Computed values

α-cristobalite SiO₂(101) surface with 4.9 single silanol groups per nm², Y atom (in C10H10O3Y; bonded to 8 C, and to 2 O of the surface) of the adsorbed product of the step O-Y(C5H5)2* + O3 → O-Y(C5H5)(C5H5O3)* (earlier: YCp3 binds at O-H and loses Cp as CpH), coverage 0.61 per nm² by r2SCAN ΔSCF on r2SCAN+rVV10 geometries (remark: not checked against measurements; the product may have lower forms; less sure for a transition metal in a compound) -> core-level Y 3d5/2 binding-energy shift (relative to Y bonded to 15 C in gaseous YCp3) -0.17 eV, initial-state part of the Y 3d5/2 shift (relative to Y bonded to 15 C in gaseous YCp3) 0.15 eV, final-state (screening) part of the Y 3d5/2 shift (relative to Y bonded to 15 C in gaseous YCp3) -0.32 eV